Simulation summary

IrInSn (P4/nmm)
functional: r²SCAN
density: 11.02 g/cm³
energy above competing phases: 0 meV/atom
cohesive energy: 4.55 eV/atom
states at Fermi level: 0.47 per eV per atom

GaAs with C doping at a level of 10^18.5 cm⁻³ (growth conditions: 1000 °C, anion share 0)
functional: VASP (PBEsol with hybrid band edges)
log10 of the holes per cm³: 18.50
acceptor level: 0.0205 eV
log10 of the compensating charge per cm³: 15.07
supersaturation: 0.810 eV

Ga2In2As3Sb at −1% strain
functional: PBEsol
energy above the binaries: 48.9 meV per atom

BAs (R3m)
functional: r²SCAN
density: 5.21 g/cm³
energy above competing phases: 25 meV/atom
cohesive energy: 4.63 eV/atom
experimental value: BAs (zincblende, F-43m): density 5.22 g/cm³ (300 K)

NbSiS (Immm)
functional: PBE
energy of formation: -0.66 eV/atom

CsCl-type TiRe(210) surface
functional: PBE
surface energy: 2.85 J/m2

Si with 3×10¹⁴ cm⁻³ B at −0.55% strain
functional: effective-mass theory with HSE06 parameters and dopant level
remark: the next with an even envelope
splitting to the next level: 15.8 meV

Rb2HfF6 (P-3m1)
functional: r²SCAN
density: 4.99 g/cm³
energy above competing phases: -21 meV/atom
cohesive energy: 5.16 eV/atom

Pt3In7 (Im-3m)
functional: PBE
net moment: 0.00 μB/atom

AcPtSn (Pnma)
functional: r²SCAN+rVV10
volume: 25.5 Å³/atom

NdIrSi (I41md)
functional: r²SCAN
volume: 21.0 Å³/atom

Na2SnCl6 (P312)
functional: r²SCAN
net moment: 0.00 μB/atom